First-principles data

RhHfGe in #62, r2SCAN structure, axes b < a < c / hybrid DFT (HSE06) / specific Sharvin conductance, (111) plane: 0.452 ×10¹⁵ S/m²
Ir3/Pt(111), lowest form found, unreacted with the surface / r2SCAN+rVV10 (remark: this method missed its lab check; includes a change of the slab's own moment; the program warned about an electronic state) / island binding energy per atom with respect to well-separated adatoms (> 0 if bound): 0.73 eV / adatom detachment energy (one atom, final state an isolated adatom): 1.20 eV
α-cristobalite SiO₂(101) with 4.9 Q3 silanols (single Si-OH) per nm², reaction O-Hf(NEtMe)(OH)2* + H2O → O-Hf(OH)3* + HNEtMe (co-reactant's ligand exchange; following O-H* + Hf(NEtMe)4 → O-Hf(NEtMe)3* + HNEtMe and then O-Hf(NEtMe)3* + H2O → O-Hf(NEtMe)2(OH)* + HNEtMe and then O-Hf(NEtMe)2(OH)* + H2O → O-Hf(NEtMe)(OH)2* + HNEtMe; the grafted Hf is bonded to one O and one OH of the surface), 1.63 nm² cell / r2SCAN+rVV10 (remark: not checked against measurements) / E_ads of the unreacted molecule (negative = bound): -0.76 eV / E(separated products) − E(separated reactants): -0.56 eV / reaction energy from separated reactants to adsorbed products, before desorption: -1.67 eV / product desorption energy: 1.10 eV
monoclinic HfO₂, space group P21/c, doped with thulium (12.5% of cation sites) and containing 3.12% compensating oxygen vacancies, stress-free, one quasi-random Hf28Tm4O62 cell / r2SCAN+rVV10 (remark: not checked against measurements; 4f levels left out) / calculated band gap Eg (counting any defect levels): 4.1 eV
gas-phase ion-pair dissociation e⁻ + AsO₂Br → AsO₂⁺ + Br⁻ + e⁻ / ωB97M-V//ωB97X-D3(BJ) (remark: not checked against measurements) / thermochemical threshold Eth(0 K): 9.23 eV
cubic BAs in #216, interstitial C (Cᵢ) / DD-RSH-CAM / r_min(C–B), charge state q = +1: 1.42 Å / r_min(C–B), charge state q = 0: 1.52 Å
a-InGaZnO₄ at a low density of 5.53 g/cm³, O atom (bonded to 1 In, 1 Ga and 2 Zn; 3.74 Å from the defect) at interstitial H (charge -1; as H on metal; nearest metals Zn at 1.7 Å, Ga at 1.8 Å, Zn at 2.2 Å, Ga at 2.9 Å and Ga at 3.1 Å) / DFT (r2SCAN) (remark: not checked against measurements; a learned potential made the glass; usually not the lowest form at this charge; without the cell's charged background, about 0.2 eV higher per unit of positive charge; with the core hole its sign may differ) / initial-state O 1s core-level binding energy shift relative to the O average in the defect-free film: 0.00 eV / initial-state chemical shift of the O 1s XPS binding energy from the same atom's defect-free value: -0.15 eV
H-covered Ge(001)-2×1, reaction H* + H* → H2(g) (recombinative desorption) at the two atoms of one dimer (Ge-H and Si-H), 2.56 nm² cell / rev-vdW-DF2//r2SCAN+rVV10 (remark: r2SCAN+rVV10 missed its lab check on barriers; a higher saddle may lie on the way; other bonds change too; the surface rearranged as it relaxed) / activation energy: 1.96 eV / reverse activation energy from the adsorbed products: 0.66 eV